We ran r2SCAN+rVV10 on K$_{4}$Tl$_{3}$Br$_{8}$ (C2/m) and found that its cell volume per atom is 35 Å³ per atom.
We ran DFT (r2SCAN) on LaCu$_{2}$P$_{2}$ (P$\bar{3}$m1) and found that its band center ε_3p − E$_{F}$ of occupied P states is -3.02 eV.
We ran r2SCAN + SOC on TiCrMnIr (F$\bar{4}$3m) and found that its Ti orbital moment for magnetization along the a axis is -0.030 Bohr magnetons, its Cr orbital moment for magnetization along the a axis is 0.022 Bohr magnetons, its Mn orbital moment for magnetization along the a axis is 0.023 Bohr magnetons and its Ir orbital moment for magnetization along the a axis is 0.023 Bohr magnetons.
We ran r2SCAN+U+rVV10 on CsTlCoI$_{4}$ (P2$_{1}$/m) and found that its Co-site V$_{zz}$ is 1.02 ×10²¹ V/m², its cobalt electric field gradient (EFG) asymmetry parameter is 0.81, its unsigned quadrupole coupling constant (QCC) of Co is 10.3 MHz and its highest-frequency Co NQR line is 2.06 MHz.
We ran DFT (r2SCAN) on Y2Ir5GaB2 (P4/mbm) and found that its formation energy per atom is -0.8 eV/atom.
When Ti$_{5}$MoMn$_{6}$ (Immm) is calculated with DFT (r2SCAN), the n(Ti 3d) per atom summed over filled states is 2.9, the band center ε_3d − E$_{F}$ of occupied Ti states is -1.80 eV, the n(Mo 4d) per atom summed over filled states is 5.3, the band center ε_4d − E$_{F}$ of occupied Mo states is -2.93 eV, the n(Mn 3d) per atom summed over filled states is 5.9 and the band center ε_3d − E$_{F}$ of occupied Mn states is -1.78 eV.
When TbNiGa$_{4}$ (Cmcm) is calculated with DFT (r2SCAN), the electronic density of states at the Fermi level N(E$_{F}$) is 0.30 per eV per atom.
When CaNi2(P2O7)2 (P1) is calculated with r2SCAN+U, the n(Ni 3d) per atom summed over filled states is 8.1, the mean energy of the filled nickel 3d states measured from the valence band edge is -2.43 eV, the n(P 3p) per atom summed over filled states is 1.1, the mean energy of the filled phosphorus 3p states measured from the valence band edge is -5.30 eV, the n(O 2p) per atom summed over filled states is 5.0 and the mean energy of the filled oxygen 2p states measured from the valence band edge is -3.00 eV.
We ran DFT (r2SCAN) on K$_{3}$TeF$_{7}$ (Cm) and found that its d$_{NN}$(Te–F) is 2.02 angstrom and its d$_{NN}$(K–F) is 2.51 angstrom.
When Ca3VI8 (R-3m) is calculated with r2SCAN+U+rVV10, the average vanadium spin moment with its induced spin polarisation included is 3 Bohr magnetons.
We ran DFT (r2SCAN) on Mg$_{2}$NbPt$_{3}$Bi$_{3}$ (Cc) and found that its Nb 4d projected DOS at the Fermi level (states/eV per Nb atom) is 0.26, its Pt 5d projected DOS at the Fermi level (states/eV per Pt atom) is 0.027, its Bi 6s projected DOS at the Fermi level (states/eV per Bi atom) is 0.011 and its Bi 6p projected DOS at the Fermi level (states/eV per Bi atom) is 0.028.
When PbCuScSe$_{3}$ (Cmcm) is calculated with DFT (r2SCAN), the ⟨V$_{Bader}$⟩(Pb) is 24.2 Å³, the ⟨V$_{Bader}$⟩(Cu) is 13.5 Å³, the ⟨V$_{Bader}$⟩(Sc) is 10.9 Å³ and the ⟨V$_{Bader}$⟩(Se) is 28.8 Å³.